Calculated properties

DFT-r2SCAN gives a Zn atom (bonded to 4 O; 2.49 Å from the defect) at interstitial H (charge -1; as a hydroxyl; nearest metals Ga at 2.4 Å, Zn at 2.5 Å, Ga at 2.7 Å, Zn at 2.8 Å and Ga at 2.9 Å) in amorphous Ga-Zn-O with Ga:Zn = 2:1 (remark: not checked against measurements; a learned potential made the glass; metals trap two of the electrons; includes a lasting rearrangement of the glass; without the cell's charged background, about 0.2 eV higher per unit of positive charge; with the core hole its sign may differ) an initial-state Zn 1s binding-energy shift (relative to its element's mean in the defect-free film) of -0.15 eV and an initial-state Zn 1s binding-energy shift (relative to the same atom without the defect) of 0.45 eV.

RPBE//rev-vdW-DF2 gives the reaction MoCp(CO)2(NO)(g) + 21/4 O2(g) → Mo(s) + 4 CO2(g) + 3 CO(g) + 1/2 N2(g) + 5/2 H2O(g) (remark: this method missed its lab check, putting depositions too far uphill) an electronic reaction energy of -20.25 eV, a reaction free energy with each gas at 1 bar (200 °C) of -22.78 eV, a reaction free energy with each gas at 1 bar (300 °C) of -23.30 eV and a reaction free energy with each gas at 1 bar (400 °C) of -23.82 eV.

LAK on r2SCAN geometries predicts that an O atom (bonded to 2 In and 2 Zn; 3.69 Å from the defect) at an O vacancy with one H 4.3 Å away (charge +1; as H on metal; the missing O was bonded to 2 In and 1 Ga; the metals nearest to the vacant site are Ga at 1.9 Å, In at 2.4 Å, In at 2.9 Å, Zn at 3.3 Å and Zn at 4.0 Å) in low-density a-InGaZnO4 (ρ = 4.75 g/cm³) (remark: such values missed their lab check; a learned potential made the glass) has a quadrupole coupling C_Q of ¹⁷O of -2.39 MHz.

r2SCAN-D4//rev-vdW-DF2 predicts that the direct conversion of solid Mo2Cl10 into Mo2Cl10 vapor (P21/c molecular crystal with 4 formula units in the primitive unit cell) (remark: the same calculation in rev-vdW-DF2 missed its lab check on differences between like compounds; the crystal's electronic state is unsure) has a static sublimation energy (no vibrations) of 108.4 kJ/mol, a sublimation enthalpy at 298 K of 103.8 kJ/mol and a D4 dispersion part of the static sublimation energy of 73.2 kJ/mol.

optB88-vdW//rev-vdW-DF2 gives Ni(CO)4(ads) → Ni(CO)3(ads) + CO(ads) on NiAl(110) (Al/Ni termination, Al precoverage 12.8 nm⁻²) (surface cell area 0.94 nm²) (remark: this method puts whole depositions too far uphill; the surface itself rearranges; an adsorbed state may be short-lived) a reaction energy (each species adsorbed separately) of -0.35 eV.

r2SCAN+rVV10 gives a loss peak (mostly the O-H stretch of weakly hydrogen-bonded OH bonded to Si) in the infrared difference spectrum (after less before, reacting groups only, field normal to the surface, 20 cm-1 line width) of the step O-SiMe3* + Si2Cl6 → O-Si(SiCl3)Cl2* + SiMe3Cl (earlier: SiMe3(NMe2) binds at O-H and loses NMe2 as HNMe2; SiCl3 = trichlorosilyl) on SiO2(101) (α-cristobalite, 4.9 single silanols/nm²) (cell area 1.6 nm²) (remark: not checked against measurements; the product may have lower forms) an infrared intensity lost (per cell, as that of one line of the same height) of 29 km/mol.

r2SCAN+rVV10 predicts that MoCl5 adsorbate on a bare hexagonal La2O3(0001) slab (undissociated, 0.83 molecules/nm²) (remark: not checked against measurements) has an adsorption energy (negative if bound) of -3.62 eV.

r2SCAN+rVV10 predicts that the band of the bend of OH bonded to two Zr (the 3rd highest in wavenumber of 4 such; 3 modes per cell) at the reacting site before the step O-H* + SiMe3(NMe2) → O-SiMe3* + HNMe2 on hydroxylated m-ZrO2(001) surface at a bridging OH coverage of 7.5 nm⁻² (cell area 1.1 nm²) (remark: such values missed their lab check in r2SCAN+rVV10; less sure, as it couples to atoms that were held) has a harmonic wavenumber of the band's lowest mode of 570 cm-1 and a harmonic wavenumber of the band's highest mode of 586 cm-1.

RPBE on r2SCAN geometries gives dissolved Be in IrO2 [P4_2/mnm, #136] (chemical-potential range limited by precipitation of the pure elements or by vacancies forming spontaneously, without other compounds as competing phases) (remark: not checked against measurements) an equilibrium activation energy of diffusion as an interstitial, from its most stable site (Ir-rich) of 1.86 eV and an equilibrium activation energy of diffusion as an interstitial, from its most stable site (O-rich) of 3.68 eV.

DFT-HSE06 predicts that the complex formed by Ca incorporated on the Al sublattice and interstitial H in wurtzite AlN [P6_3mc, #186] (charge -1, spin 1/2, about Cs symmetry, nucleus: Al with 4 N at 1.85 to 1.94 Å and 1 H at 2.00 Å, 2.0 Å from the atom with the most spin, mean of 2 alike) (remark: this charge is never the stable one; the isotropic part lacks core polarization) has an isotropic ²⁷Al hyperfine coupling a of -10.0 MHz and an axial ²⁷Al hyperfine coupling b (A∥ = a + 2b) of 0.97 MHz.

binary-encounter-Bethe (BEB) theory on G0W0 levels//ωB97X-D3(BJ) gives gaseous IrO2F (name: fluorodioxoiridium) (remark: not checked against measurements) a total electron-impact ionization cross section at 100 eV of 9.03 Å², a total electron-impact ionization cross section at 200 eV of 7.92 Å², a total electron-impact ionization cross section at 500 eV of 5.06 Å² and a total electron-impact ionization cross section at 1000 eV of 3.18 Å².

DFT-r2SCAN gives BeO [P6_3mc, #186] (wurtzite phase, under pure shear stress on the (10-10) plane in the [-12-10] direction) (remark: this method missed its lab check) an ideal shear strength (first peak of the true stress) of 29.1 GPa and a ratio of the ideal strength to the shear modulus of 0.175.

transition-state theory on rev-vdW-DF2//r2SCAN+rVV10 predicts that the reaction N-ZrCl(NH2)2* + NH3 → N-Zr(NH2)3* + HCl (co-reactant's ligand exchange; following N-H* + ZrCl4 → N-ZrCl3* + HCl and then N-ZrCl3* + NH3 → N-ZrCl2(NH2)* + HCl and then N-ZrCl2(NH2)* + NH3 → N-ZrCl(NH2)2* + HCl; the grafted Zr is bonded to one N and three NH2 of the surface) on NH2/NH-terminated β-Si3N4(0001) (6.0 and 6.0 nm⁻², respectively) (1.50 nm² supercell) (remark: r2SCAN+rVV10 missed its lab check on barriers; the products lie above the transition state) has a log10 of the rate of crossing the barrier in s⁻¹ (from the gas at 1 Torr, per free site, 100 °C) of -2.7, a log10 of the rate of crossing the barrier in s⁻¹ (from the gas at 1 Torr, per free site, 200 °C) of -1.6, a log10 of the rate of crossing the barrier in s⁻¹ (from the gas at 1 Torr, per free site, 300 °C) of -0.8, a log10 of the rate of crossing the barrier in s⁻¹ (from the gas at 1 Torr, per free site, 400 °C) of -0.3, a log10 of the rate constant of crossing the barrier in s⁻¹ (from the adsorbed state, 100 °C) of 1.4 and a log10 of the rate constant of crossing the barrier in s⁻¹ (from the adsorbed state, 200 °C) of 3.6.

r2SCAN+rVV10 gives a bilayer of GaSe-type Ga2SSe (S-Ga-Ga-Se from the bottom) on GaS with its upper layer shifted 5/12 of the cell's long diagonal from AbbA AbbA stacking (sites lettered from the bottom, anions in capitals, strained to a common lattice, AbbA BccB is at 1/3) (remark: not checked against measurements) an energy relative to AbbA BccB stacking of 8.07 meV per unit cell, an interlayer spacing between the facing atomic planes of 3.242 Å and an electrostatic potential step (vacuum above minus below) of 209.9 mV.

r2SCAN+rVV10 predicts that the reaction W(CO)2* → W(CO)2(g) at the added W atom (originally bonded to 4 W) on W(110) + adatom (1.77 nm² surface cell) (remark: not checked against measurements; a state may be metastable) has a desorption energy of the etch product of 8.37 eV.

rev-vdW-DF2 gives the reaction Al(iPr-amd)(CH3)* → Al(iPr-amd)* + CH3* on Al/Cu-terminated θ-CuAl2(101) (iPr-amd: N,N'-diisopropylacetamidinate) (remark: this method puts whole depositions too far uphill) a reaction energy (each species adsorbed separately) of 0.34 eV.

r2SCAN+rVV10 gives the band of the Hf-O stretch of OH bonded to Al and Hf (one mode per cell) at the reacting site after the step O-H* + AlMe3 → O-AlMe2* + CH4 on hydroxylated monoclinic HfO2(-111), with 2.3 terminal OH and 2.3 bridging OH per nm² (1.3 nm² cell) (remark: not checked against measurements; the product may have lower forms; less sure, as it couples to atoms that were held) an infrared intensity (per cell, field normal to the surface) of 13 km/mol.

DFT-r2SCAN predicts that Rh incorporated on the Nb sublattice in Nb2N [P-31m, #162] (chemical-potential range limited by precipitation of the pure elements or by vacancies forming spontaneously, without other compounds as competing phases) (remark: not checked against measurements) has a solution energy (Nb-rich, Rh from bulk Rh) of 2.16 eV and a solution energy (N-rich, Rh from bulk Rh) of 0.58 eV.

DFT-HSE06 gives the complex formed by antisite C on the Si sublattice and O incorporated on the C sublattice in 4H-SiC (4H polytype, charge +1, spin 1/2, on the hexagonal site of C and the quasi-cubic site of Si, about Cs symmetry, nucleus: C with 3 C at 1.56 to 1.57 Å, part of the defect and with the most spin) a principal ¹³C hyperfine value (smallest in size) of 45.4 MHz, a principal ¹³C hyperfine value (middle in size) of 45.4 MHz, a principal ¹³C hyperfine value (largest in size) of 230 MHz and a core-polarization part of the isotropic ¹³C hyperfine coupling of -74.2 MHz.

ωB97X-D3(BJ) gives gaseous AsH2(NiPr2)⁻ (doublet, anion of: (diisopropylamino)arsine) (remark: the ion is at best metastable) a As-H distance (center to ligand) of 1.522 Å, a As-N distance of 2.659 Å, a H-As-H angle of 93 degrees and a H-As-N angle of 86 degrees.

DFT-r2SCAN predicts that an O atom (bonded to 1 Ga and 3 Zn; 2.91 Å from the defect) at interstitial H (charge -1; as a hydroxyl; nearest metals Zn at 2.2 Å, Zn at 2.4 Å, Zn at 2.5 Å, Zn at 2.6 Å and Zn at 2.7 Å) in amorphous Ga-Zn oxide (Ga:Zn = 1:2) (remark: such values missed their lab check; a learned potential made the glass; metals trap two of the electrons, and in HSE06 such forms are almost never as stable as charge +1; includes a lasting rearrangement of the glass) has a quadrupole coupling C_Q of ¹⁷O of -2.67 MHz and a field-gradient asymmetry η of 0.72.

HISS gives Sb incorporated on the B sublattice in cubic BAs (μ_tot(q = +2) = 0 μB, μ_tot(q = +1) = 1 μB) (remark: such values missed their lab check) a relaxation energy (charge +2, from the geometry of charge +1) of 0.09 eV, a Huang Rhys factor (charge +2, from the geometry of charge +1) of 2.6, an effective phonon energy (charge +2, along the +2/+1 configuration coordinate) of 35 meV, a relaxation energy (charge +1, from the geometry of charge +2) of 0.09 eV, a Huang Rhys factor (charge +1, from the geometry of charge +2) of 2.6 and an effective phonon energy (charge +1, along the +2/+1 configuration coordinate) of 33 meV.

DFT-r2SCAN predicts that an O atom (neighbours In at 2.08 Å (which has 4 O), In at 2.09 Å (5 O), In at 2.10 Å (6 O); 3.45 Å from the defect) at an O vacancy holding one H (charge 0; as H on metal; the missing O was bonded to 2 In and 2 Zn; nearest metals Zn at 2.0 Å, In at 2.1 Å, In at 2.1 Å, Zn at 3.2 Å and Zn at 3.5 Å) in amorphous indium gallium zinc oxide with an atomic ratio of In:Ga:Zn = 5:1:3 (remark: not checked against measurements; a learned potential made the glass; it may ionize in a larger cell; this form is never the stable one in HSE06) has an isotropic ¹⁷O hyperfine coupling of -48.1 MHz, a principal ¹⁷O hyperfine value (smallest in size) of -39.4 MHz, a principal ¹⁷O hyperfine value (middle in size) of -39.5 MHz and a principal ¹⁷O hyperfine value (largest in size) of -65.3 MHz.

HSE06-D3(BJ)//r2SCAN+rVV10 predicts that the etch step (*Ge)2(*GeH)GeH + NF2(g) → (*Ge)2(*GeH)Ge• + NHF2(g) (NF2• taking H) on (100) germanium with a 2×1 dimer reconstruction and every dimer atom singly H-terminated (1.28 nm² surface cell) (remark: its k-points omit Γ, so the gap may be too wide) has a lowest unoccupied level of the slab (after the step, with any gaseous product gone, relative to vacuum) of -4.01 eV.